We ran r2SCAN meta-GGA on KH3PO3F (space group P2_1/c, No. 14) (remark: without LO-TO splitting) and found that its top zone-centre optical mode is 2816 cm⁻¹.
When Sr2MgAs2 (space group Cmc2_1, No. 36) is calculated with r2SCAN and r2SCAN+rVV10 (remark: signs depend on the cell's orientation), the lattice-mediated part of the Pockels coefficient r23 is 1.00 pm/V, the lattice-mediated part of the Pockels coefficient r42 is 0.67 pm/V, the lattice-mediated part of the Pockels coefficient r33 is -1.21 pm/V, the lattice-mediated part of the Pockels coefficient r13 is 0.56 pm/V and the lattice-mediated part of the Pockels coefficient r51 is 0.08 pm/V.
When MgMoTeO6 (space group P2_12_12, No. 18) is calculated with r2SCAN+rVV10, the constant-volume specific heat (Cv, 298 K) is 0.487 J/(g K).
When conduction-band electrons in Y2CuInS4 (space group Cmcm, No. 63) is calculated with r2SCAN with spin–orbit coupling (remark: The undoped crystal's own electrons and holes change the coefficient by 10 μV/K or more up to 10¹⁸ per cm³ at 900 K, and the second set's often at heavier doping and lower temperature too. Those values hang on the gap, and on giving electrons and holes the same relaxation time. r2SCAN usually makes a gap too narrow. HSE06 gives these bands a gap of 1.35 eV), the Seebeck coefficient α for a doping density of 1e+18/cm³ at 600 K is -596 μV K⁻¹, the Seebeck coefficient α for a doping density of 1e+19/cm³ at 600 K is -399 μV K⁻¹, the Seebeck coefficient α for a doping density of 1e+20/cm³ at 600 K is -210 μV K⁻¹ and the Seebeck coefficient α for a doping density of 1e+21/cm³ at 600 K is -54 μV K⁻¹.